Calculated properties

formula, symmetry, method, formation energy from the elements [eV/atom]
rhombohedral Sc4TaC3SBr, R3m, r²SCAN, -1.25
orthorhombic SrPoO3, P2_12_12_1, r²SCAN, -1.98